| Formula | Case | Functional | Remark | O K-edge absorption threshold (taken at a cross-section of 0.25 Mb) [eV] | Absorption-weighted mean photon energy ⟨E⟩ at the O K edge from 528 to 548 eV [eV] | Photon energy of the 1st of 3 absorption maxima at the oxygen K edge [eV] | Absorption peak position E_peak at the O K edge (peak 2 of 3) [eV] | Energy of the 3rd of 3 absorption maxima at the oxygen K edge [eV] |
|---|---|---|---|---|---|---|---|---|
| amorphous In-Zn-O with In:Zn = 5:1 | mean spectrum of 8 random O atoms, defect-free, quenched sample 2, 1 eV broadening, energy scale calibrated to ZnO's measured peak | r²SCAN with a full core hole | such values missed their lab check; a learned potential made the glass | 531.34 | 538.38 | 533.3 | 536.0 | 537.9 |